DFT results

Compound  Space group  Case  Method  Remark  Result
Ta7V6  R-3m, no. 166  -  DFT-PBEsol  -  density of states within about 0.4 eV of the Fermi energy 1.017 states/eV per atom; Voigt–Reuss–Hill shear modulus 53.98 GPa; Hill-averaged Young's modulus 149.2 GPa; elastic tensor component C11 280.1 GPa; elastic tensor component C12 175.7 GPa; elastic tensor component C13 172.2 GPa
ThSi2-type YSi2  I41/amd, no. 141  point defect Cd_Si, 1 in every 20 substituted  DFT-PBEsol  -  density of states within about 0.4 eV of the Fermi energy 0.410 states/eV per atom
MnFe2Ni  I4/mmm, no. 139  point defect V_Ni^{0}, 36-atom host supercell  DFT-r2SCAN  doubtful: it relaxed to a cell whose proportions differ from the given one's by over 8%  density of states within about 0.4 eV of the Fermi energy 0.689 states/eV per atom; spin polarization near the Fermi level -50.71 %; cell spin magnetic moment 87.92 μB; largest on-site spin moment 3.662 μB
NbWS3Te  Pm, no. 6  point defect V_Nb^{0}, 36-atom host supercell  r²SCAN+D3(BJ)  -  density of states within about 0.4 eV of the Fermi energy 0.433 states/eV per atom
MgSc4Zr  P4/mmm  Lu substituting for Sc (next to 8 Sc and 4 Zr), 1 in 16  MS-B86bl  -  density of states within about 0.4 eV of the Fermi energy 1.381 states/eV per atom
Sr2TiRuO6  Fm-3m, no. 225  vanadium dopant on a Ru site, 1 in every 4 substituted  DFT-HSE06  -  density of states within about 0.4 eV of the Fermi energy 0.053 states/eV per atom; spin polarization near the Fermi level -91.71 %; cell spin magnetic moment 5 μB; largest on-site spin moment 1.108 μB
Ge5Si2C  Cmm2, no. 35  point defect N_C, 1 in every 4 substituted  DFT-PBEsol  -  density of states within about 0.4 eV of the Fermi energy 0.169 states/eV per atom
Ba5Sn2Bi  Fmmm, no. 69  point defect Pb_Bi, 1 in every 4 substituted  DFT-HSE06  -  density of states within about 0.4 eV of the Fermi energy 0.355 states/eV per atom